monoclinic CoNi$_{3}$TaZr (Cm), Cm-ordered, unlike-pair fraction 42% by DFT (PBEsol) => E$_{form}$ -0.31 eV per atom
triclinic S$_{6}$SeTeTi$_{4}$ (P1) by r2SCAN+D3(BJ) => E$_{form}$ -1.30 eV per atom
CuPtO3 (Cmmm) by MACE-MPA-0 (machine-learned potential) => E$_{form}$ -0.66 eV per atom
cubic Ca$_{3}$OZn (Pm-3m) by DFT-LDA => E$_{form}$ -1.42 eV per atom